Calculated properties

[HSE06] MgIn3Sn2, (010) surface slab, ~14 Å thick, indexed on the ordered crystal's axes, outermost Sn replaced by Ga: WF = 4.12 eV
[SG4] (010) Sc6Cu5Zn surface (space group Cmmm, #65), 6.8-Å-thick slab (remark: doubtful: it includes the strain energy of another functional's geometry): specific surface energy = 1.50 J/m2
[PBEsol+D3(BJ)] SrBiNO5 (space group P1), Sn substituting for Bi, 1 in 4: net spin magnetization integrated over the cell = 1 μB, maximum local spin moment = 0.493 μB
[OFR2] In3Al2N3As2 (space group Cm, #8), point defect V_{Al}^{0} (3-fold site), relative to the pure elements, supercell of 30 atoms (remark: doubtful: it includes the strain energy of another functional's geometry): energy of formation = 4.63 eV
[HSE06] ScCuIn (space group P6_3/mmc, #194): theoretical electronic band gap = 0.00 eV
[optB86b-vdW] MgInSnBi, (110) surface slab, roughly 7 angstroms thick, using the ordered phase's crystallographic axes: DOS within ~0.2 eV of EF = 0.561 states/eV per atom
[PBEsol] gupeiite (Fe3Si), point defect Al_{Fe} (next to 8 Fe), 1 in every 24 substituted: substitution energy = -0.51 eV
[PBEsol] RbKBi2O4 (space group C2, #5): bulk elastic modulus = 28 GPa
[r²SCAN+D3(BJ)] CdAt2 (space group R-3m, #166), point defect V_{Cd}^{0} (site 1 of 2), supercell of 24 atoms: average outward movement of the atoms coordinating the defect site = -0.002 Å, displacement d_max of the most displaced host atom = 0.039 Å
[PBEsol] Hf4Mn2Fe3Co3 (space group P-1, #2): mean interatomic distance between iron and its 6 nearest neighbouring atoms = 2.420 Å
[r2SCAN] Ba8IrO2 (space group P-1, #2), point defect C_{i}^{0}, supercell of 33 atoms: displacement d_max of the most displaced host atom = 0.814 Å
[PBEsol] HgSbAs (space group R3m, #160): atomic volume = 26.1 Å³/atom
[rVV10] RhBr3 (space group C2/m, #12), two-dimensional structure, 3-layer: EA = 5.03 eV
[PBEsol] MgMnCu2S4 (space group I-42m, #121): DOS within ~0.4 eV of EF = 0.364 states/eV per atom, spin polarization near the Fermi level = 85.93 %, maximum local spin moment = 2.926 μB
[r2SCAN] Cs2NbCl4I2 (space group I4/mmm), (100) surface, 11.6 Å film: specific surface energy = 0.10 J/m2
[HSE06] Ga3NPSb (space group P3m1, #156): theoretical electronic band gap = 0.00 eV